DFT results

compound, system, theory, remark, result
"shorted SrNbO3(001)/PbZr0.5Ti0.5O3(001)/SrNbO3(001) MFM stack (tetragonal P4mm ferroelectric, SrO electrode termination)", "17 cation planes thick, ending in (Zr,Ti)O2, ordered alloy, cubic perovskite SrNbO3 strained to fit the film, abrupt single-domain model, at the interface that the polarization points toward", r²SCAN+rVV10, not checked against measurements, areal density of contacts from the film's Zr to the electrode's Sr 12.6 per nm²; shortest length of contacts from the film's Zr to the electrode's Sr 3.47 Å; mean length of contacts from the film's Zr to the electrode's Sr 3.47 Å; areal density of contacts from the film's Pb to the electrode's Sr 6.3 per nm²; shortest length of contacts from the film's Pb to the electrode's Sr 3.90 Å; mean length of contacts from the film's Pb to the electrode's Sr 3.90 Å
"shorted SrRuO3(001)/BaTiO3(001)/SrRuO3(001) MFM stack (tetragonal P4mm ferroelectric, SrO electrode termination)", "17 cation planes thick, ending in TiO2, cubic perovskite SrRuO3 strained to fit the film, abrupt single-domain model, with Zr in place of all the outermost cations at its top interface, polarized toward the top interface, at the interface that the polarization points toward", r²SCAN+rVV10, not checked against measurements, areal density of contacts from the film's Zr to the electrode's Sr 25.4 per nm²; shortest length of contacts from the film's Zr to the electrode's Sr 3.57 Å; mean length of contacts from the film's Zr to the electrode's Sr 3.57 Å; areal density of contacts from the film's Ba to the electrode's Sr 6.4 per nm²; shortest length of contacts from the film's Ba to the electrode's Sr 4.45 Å; mean length of contacts from the film's Ba to the electrode's Sr 4.45 Å